Formula & Symmetry & Method & Result \\
\hline
BaSr₃Ga₂ & Pmc2₁ & r²SCAN & V_zz(Ba) 9.93 ×10²¹ V/m²; (V_xx − V_yy)/V_zz at the Ba site 0.52; unsigned quadrupole coupling constant (QCC) of Ba 56.6 MHz; highest Ba NQR frequency 29.6 MHz \\
MgFeRh₂ & P4/mmm & r²SCAN & V_zz(Rh) -0.45 ×10²¹ V/m²; (V_xx − V_yy)/V_zz at the Rh site 0.00 \\
Mg₅CdO₆ & C2/m & r²SCAN & V_zz(Cd) 2.05 ×10²¹ V/m²; (V_xx − V_yy)/V_zz at the Cd site 0.56 \\
MgZrPt & Pnma & r²SCAN & V_zz(Mg) -0.94 ×10²¹ V/m²; (V_xx − V_yy)/V_zz at the Mg site 0.80; unsigned quadrupole coupling constant (QCC) of Mg 4.50 MHz; highest Mg NQR frequency 1.23 MHz; V_zz(Zr) 5.48 ×10²¹ V/m²; (V_xx − V_yy)/V_zz at the Zr site 0.01 \\